h-BN, (C$_{B}$ + Al$_{B}$) complex, at the measured lattice, charge 0, spin 1/2, about C1 symmetry, nucleus: B with 3 N at 1.45 Å, 2.48 Å from the atom with the most spin by r2SCAN on HSE06 geometries (remark: in a test radical the isotropic part was over 25% off the all-electron value) → isotropic ¹¹B hyperfine coupling a 3.58 MHz, axial ¹¹B hyperfine coupling b (A∥ = a + 2b) 1.61 MHz
bare monoclinic HfO2(-111), Cl atom (bonded to Al, and to Hf of the surface; one of 2 alike) of intact adsorbed AlCl3, coverage 0.76 per nm² by PBEsol ΔSCF on r2SCAN+rVV10 geometries (remark: not checked against measurements) → core-level Cl 2p3/2 binding-energy shift (relative to Cl bonded to Al in gaseous AlCl3) -1.89 eV
substrate-free film of 6 cation layers cut parallel to (0001) from a wurtzite-type ZnO crystal (P63mc), 4 each of F⁻ and H⁺ adsorbed on the positive and negative surfaces, respectively, per 2×2 cell of 36 Å² by r2SCAN on r2SCAN+rVV10 geometries (remark: not checked against measurements; the relaxation didn't fully converge; unsure, as the film's gap is nearly or fully closed in r2SCAN+rVV10; without spin, though a triplet is lower in r2SCAN+rVV10; includes the effect of the field from its faces' net charge; the bare film is only metastable) → energy change from the bare film (per pair of charges put on the faces, taking up HF, negative if favorable) -1.052 eV
amorphous SiO2 with 4.1 OH per nm², C atom (in C2H8NSi; bonded to 2 H, N and C) of the adsorbed product of the step O-SiH2(NEt2)* → O-SiH2(NHEt)* + CH2=CH2 (earlier: SiH2(NEt2)2 binds at O-H and loses NEt2 as HNEt2), coverage 0.69 per nm² by PBEsol ΔSCF on r2SCAN+rVV10 geometries (remark: not checked against measurements; one small patch, and a learned potential made the glass; the surface is metastable, as it has a lower form; the product may have lower forms) → core-level C 1s binding-energy shift (relative to C bonded to 2 H, N and C in gaseous SiH2(NEt2)2) 0.33 eV
nitrogen vacancy near the Si$_3$N$_4$/GaN(1$\bar{1}$00) interface, 1.6 Å into the GaN from interface 2, at a site bonded to 4 Ga, Fermi level at the VBM of GaN, against N2 molecules by r²SCAN (remark: one site in one model; not checked against measurements) → formation energy (charge +1) 1.52 eV, formation energy (charge 0) 3.76 eV, formation energy (charge -1) 6.13 eV, formation energy (charge -2) 9.58 eV
α-Ti (P6$_3$/mmc, #194), (v$_{Ti}$ + Pd$_{Ti}$) complex, in the lowest-energy configuration along its migration path by RPBE (remark: a rival form or path lies close; the same calculation in PBEsol missed its lab check) → relaxation volume -10.6 Å³
bare TiN(100), surface Ti atom (bonded to H and 5 N; 0.1 Å above the adsorbate-free surface's top heavy atom) beside the adsorbed product of the step SiH4 → SiH3* + H*, coverage 0.86 per nm² by r2SCAN ΔSCF on r2SCAN+rVV10 geometries (remark: its lab check passed, but had no case like this; the program warned about the relaxation's electronic state; its calibration, in a metal, may not carry over; the product may have lower forms) → core-level Ti 2p3/2 binding energy (from the Fermi level, calibrated to one measured line) 455.01 eV
interstitial O near the a-HfO$_2$/a-SiO$_2$ interface, 1.0 Å into amorphous HfO$_2$ from interface 2, bonded to 2 Hf + 1 O at charge +2 and to 2 Hf + 1 Si at charge -2 by TASK (remark: one site in one model; the defect moves or rebonds away from this site; not converged with the cell's size; the same calculation in HSE06 missed its lab check) → transition level above valence band of amorphous HfO2 (0/-2) 1.45 eV
Ni$_3$Si (Pm$\bar{3}$m, #221), Ta$_{Ni}$ defect by optB86b-vdW on r2SCAN geometries (remark: not checked against measurements) → solution energy (against bulk Ta and bulk Ni) 0.96 eV
the reaction Sc(acac)3* → Sc(CH3C(O)CHC(CH2)O)(acac)2* + H* on Al/Sc-terminated Al3Sc(111) precovered with 3.4 C2H5 per nm², 2.03 nm² cell, acac: acetylacetonate by r2SCAN+rVV10//rev-vdW-DF2 (remark: the same calculation in rev-vdW-DF2 missed its lab check on clean surfaces' barriers; any barrier to entering the layer is left out) → energy of the transition state relative to the gas-phase reactant -0.35 eV
H atom transfer from adsorbed CH$_3$CH(CH$_3$)NCHCH$_3$ to the Al-terminated Ni$_2$Al$_3$(10$\bar{1}$1) surface, leaving CH$_3$CH(CH$_3$)NCCH$_3$* by rev-vdW-DF2 (remark: not checked against measurements) → reaction energy (each species adsorbed separately) 0.04 eV
CuCl(110), ligand transfer Cl* + SiI(CH3)3 → I* + SiCl(CH3)3, which hands I to a top Cu atom (originally bonded to 3 Cl), cell area 1.60 nm² by transition-state theory on r2SCAN+rVV10 (remark: this method missed its lab check on barriers; the whole slab distorted, so it may not be the real surface) → log10 of the rate of crossing the barrier in s⁻¹ (from the gas at 1 Torr, per free site, 150 °C) -4.5, log10 of the rate of crossing the barrier in s⁻¹ (from the gas at 1 Torr, per free site, 250 °C) -3.6, log10 of the rate of crossing the barrier in s⁻¹ (from the gas at 1 Torr, per free site, 350 °C) -3.0, log10 of the rate constant of crossing the barrier in s⁻¹ (from the adsorbed state, 150 °C) -0.8, log10 of the rate constant of crossing the barrier in s⁻¹ (from the adsorbed state, 250 °C) 1.6, log10 of the rate constant of crossing the barrier in s⁻¹ (from the adsorbed state, 350 °C) 3.3
β-Ga2O3 (C2/m), Be on Ga's site, charge +1, spin 1, on the Ga site with 4 O at a mean 1.84 Å, about C1 symmetry, nucleus: Be with 4 O at 1.59 to 1.79 Å, part of the defect, 1.79 Å from the atom with the most spin by DD-PBE0 on HSE06 geometries (remark: a lower, rearranged state exists) → isotropic ⁹Be hyperfine coupling a 3.06 MHz, axial ⁹Be hyperfine coupling b (A∥ = a + 2b) 0.64 MHz, quadrupole coupling eQVzz/h of ⁹Be -0.97 MHz, net spin on the atom (in its Voronoi cell) -0.013 electrons
In on Si's site near the interface of amorphous SiO2 on amorphous InGaZnO4, 0.9 Å into the amorphous SiO2 from interface 2, at a site bonded to 4 O by HSE06 (remark: one site in one model; includes a wider rearrangement of the stack; this method missed its lab check) → transition level above valence band of amorphous InGaZnO4 (0/-1) 0.80 eV, transition level below conduction band of amorphous InGaZnO4 (0/-1) 1.83 eV, transition level above valence band of amorphous SiO2 (0/-1) 1.89 eV, transition level below conduction band of amorphous SiO2 (0/-1) 5.58 eV
wurtzite Zn$_{0.67}$Mg$_{0.33}$O with 4.17% of the anions replaced by S, cell relaxed to zero stress, single Zn$_{32}$Mg$_{16}$O$_{46}$S$_2$ SQS, all units switched together via the layered hexagonal phase by r²SCAN (remark: the same calculation in r2SCAN+rVV10 missed its lab check; real films switch at far lower fields) → intrinsic coercive field from the path's steepest slope (forward) 13.6 MV/cm, intrinsic coercive field from the path's steepest slope (backward) 12.5 MV/cm
interstitial H near the interface of SiO2 on GaN(1-100), 5.3 Å into the GaN from interface 1, bonded to 1 N at charge +1, bonded to 3 Ga at charge -1 by HSE06 (remark: one site in one model; its depth differs with its charge; this method missed its lab check) → effective correlation energy U (charge 0) -1.72 eV
Al/Ru-terminated RuAl(110) with adsorbed CCHCHCC by rev-vdW-DF2 (remark: this method missed its lab check) → formation energy (against CH4(g) and H2(g)) 5.60 eV
reaction Ni(tmeda)Cl2* → Ni(tmeda)Cl* + Cl* on Al/Ni-terminated NiAl(110) precovered with 5.5 C2H5 per nm², 1.64 nm² cell, tmeda: tetramethylethylenediamine by harmonic transition-state theory on rev-vdW-DF2 (remark: this method missed its lab check on clean surfaces' barriers; the layer has a lower arrangement that the search missed; the saddle has no imaginary mode on a rigid slab; the layer rearranges into a higher form than its reference, and a lower one may exist; the search may have missed a lower arrangement of the layer; any barrier to entering the layer is left out; may be too fast, as any rise to the separated fragments isn't counted) → log10 of the reaction probability per collision from the gas (300 °C, if the layer doesn't block it) -0.4
amorphous In-Ga-Zn oxide (In:Ga:Zn = 1:3:6), O atom (neighbours Ga at 1.82 Å (which has 3 O), Ga at 1.87 Å (4 O), Zn at 2.04 Å (4 O); 1.71 Å from the defect) at an O vacancy holding one H (charge 0; as H on metal; the missing O was bonded to 2 Ga and 1 Zn; nearest metals Ga at 1.7 Å, Zn at 2.0 Å, Ga at 2.3 Å, Zn at 3.2 Å and Ga at 3.3 Å) by r²SCAN (remark: not checked against measurements; a learned potential made the glass; this form is never the stable one in HSE06) → isotropic ¹⁷O hyperfine coupling -28.3 MHz, principal ¹⁷O hyperfine value (smallest in size) -16.1 MHz, principal ¹⁷O hyperfine value (middle in size) -16.3 MHz, principal ¹⁷O hyperfine value (largest in size) -52.6 MHz
alpha-AlF$_3$ (01$\bar{1}$2), 5-fold coordinated site, ligand transfer F* + AlCl(CH3)2 → Cl* + AlF(CH3)2, which hands Cl to a top Al atom (originally bonded to 5 F; already with 1 Cl in place of as many F), cell area 1.92 nm² by RPBE//r2SCAN+rVV10 (remark: not checked against measurements; other bonds change too; the ligand ends on another atom) → reaction energy (from the separated reactants to the separated products) 0.43 eV
protolytic elimination of HCl from SiHCl$_3$ + HBr to form SiHBrCl$_2$ in the gas phase by transition-state theory with Eckart tunneling on PBE0-D3(BJ)//ωB97X-D3(BJ) (remark: the same calculation in ωB97M-V missed its lab check on rates) → log10 of the rate constant in cm³ molecule⁻¹ s⁻¹ (100 °C, high-pressure limit) -32.5, log10 of the rate constant in cm³ molecule⁻¹ s⁻¹ (200 °C, high-pressure limit) -28.3, log10 of the rate constant in cm³ molecule⁻¹ s⁻¹ (300 °C, high-pressure limit) -25.6, log10 of the rate constant in cm³ molecule⁻¹ s⁻¹ (400 °C, high-pressure limit) -23.6
ordered Hf$_{0.5}$Zr$_{0.5}$O$_2$ (Cmmm, #65), Ag$_{i}$ defect by HSE06 (remark: a lower state may be missing; the carriers may be the host's own; less sure for a partly filled d or f shell; the host's gap may be too narrow; this method missed its lab check) → transition level above valence band (+3/+2) 1.02 eV, transition level below conduction band (+3/+2) 4.34 eV, transition level above valence band (+2/+1) 1.51 eV, transition level below conduction band (+2/+1) 3.85 eV, transition level above valence band (+1/-1) 4.67 eV, transition level below conduction band (+1/-1) 0.69 eV
Cu(iPr-amd) + Cl → Cu(CH$_3$CH(CH$_3$)NC(CH$_2$)NCH(CH$_3$)CH$_3$) + HCl (gas-phase abstraction), iPr-amd: N,N'-diisopropylacetamidinate by PW6B95-D3(BJ)//ωB97X-D3(BJ) (remark: the same calculation in ωB97M-V missed its lab check on transition metals' reaction enthalpies) → reaction enthalpy at 298 K -31.0 kJ/mol
the transition state of the gas-phase ligand exchange TaH3F2 + SiH4 → TaH4F + SiH3F, singlet path by ωB97X-D3(BJ) → Si-F distance (forming bond) 1.87 Å, Si-F Mayer bond order (forming bond) 0.58
the reaction Ir(cod)(Cp)* → Ir(cyclo[CCHCHCHCH])(cod)* + H* on Ir(100), cod: 1,5-cyclooctadiene by harmonic transition-state theory on optB88-vdW//rev-vdW-DF2 (remark: the same calculation in rev-vdW-DF2 missed its lab check on barriers) → log10 of the forward rate constant in s⁻¹ (200 °C) 10.5, log10 of the forward rate constant in s⁻¹ (300 °C) 10.8, log10 of the forward rate constant in s⁻¹ (400 °C) 11.1, log10 of the reaction probability per collision from the gas (300 °C) 0.0
amorphous Ga-Zn oxide (Ga:Zn = 1:5), O atom (bonded to 3 Ga; 2.74 Å from the defect) at an O vacancy holding two H (charge 0; as two H on metals; the missing O was bonded to 2 Ga and 1 Zn; nearest metals Ga at 1.8 Å, Zn at 2.0 Å, Ga at 2.8 Å, Zn at 3.2 Å and Zn at 3.3 Å) by HSE06 on r2SCAN geometries (remark: such values missed their lab check; a learned potential made the glass; includes a lasting rearrangement of the glass) → quadrupole coupling C_Q of ¹⁷O 5.23 MHz
interstitial H in amorphous InGaZnO4 of low density (5.24 g/cm³), 168-atom sample no. 1 by HISS + transition-state theory with r2SCAN prefactors (remark: a learned potential made the glass; the activation energy is too high, to judge by measurements) → log10 of the defect's diffusivity in cm²/s (at 100 °C, Fermi level at the conduction band minimum, with trapping at charge -1) -25.4, log10 of the defect's diffusivity in cm²/s (at 200 °C, Fermi level at the conduction band minimum, with trapping at charge -1) -20.2
missing N atom with added O near the SiO$_2$/Si$_3$N$_4$ interface, at a depth of 1.1 Å in amorphous SiO$_2$ from interface 1 by HISS (remark: one site in one model; the same calculation in HSE06 missed its lab check) → transition level above valence band of amorphous Si3N4 (+1/0) 2.93 eV, transition level above valence band of amorphous Si3N4 (0/-1) 3.42 eV
α-TeO2 (P41212), interstitial Pd by r2SCAN with HSE06 band edges (remark: a lower state may be missing; a further charge may be stable) → highest stable charge 4 e, lowest stable charge 0.00 e
amorphous Ga-Zn oxide (Ga:Zn = 5:1), O atom (bonded to 3 Ga; 3.92 Å from the defect) at interstitial H (charge +1; as a hydroxyl; nearest metals Ga at 2.3 Å, Ga at 2.4 Å, Ga at 2.7 Å, Ga at 2.9 Å and Ga at 3.0 Å) by HSE06 on r2SCAN geometries (remark: such values missed their lab check; a learned potential made the glass) → quadrupole coupling C_Q of ¹⁷O 4.79 MHz
the reaction Si3H8* → SiH3SiH2* + SiH3* on Si-terminated PtSi(011) (axes b < a < c) precovered with 3.8 CH2CHCH2 per nm², 1.58 nm² cell by optB88-vdW//rev-vdW-DF2 (remark: not checked against measurements) → reaction energy (each species adsorbed separately) -1.02 eV
C (Fd$\bar{3}$m, #227), (S$_{C}$ + Mg$_{C}$) complex, charge +1, spin 1/2, about C3v symmetry, nucleus: C with 3 C at 1.47 to 1.59 Å and 1 Mg at 1.82 Å, with the most spin, mean of 3 alike by HSE06 → isotropic ¹³C hyperfine coupling a 39.3 MHz, axial ¹³C hyperfine coupling b (A∥ = a + 2b) 22.9 MHz, net spin on the atom (in its Voronoi cell) 0.184 electrons, net s spin on the atom (in its PAW sphere) 0.010 electrons, net p spin on the atom (in its PAW sphere) 0.123 electrons